the B2 PdCu(100) surface [Pm-3m, #221] was studied in r²SCAN, where its surface energy σ equals 1.90 J/m².

LiTiAlB6 [P6mm, #183] (spin-orbit: if heavy) was studied in isotropic Eliashberg theory in r2SCAN, where its superconducting critical temperature Tc (isotropic Migdal–Eliashberg, r2SCAN, with any spin–orbit coupling correction) equals 2.4 K.